Computed values

| Formula | Space group | System | Functional | Result |
|---|---|---|---|---|
| AgCuAl | Imm2 | (100) surface, 7.6 Å film | r2SCAN | near-Fermi-level density of states (DOS, window half-width ≈ 0.2 eV) 0.242 states/eV per atom |
| Bi₂Sb₂SeTe₅ | #1 | - | r2SCAN+D3(BJ) | cell length a 4.304 Å; b 7.459 Å; c 10.56 Å |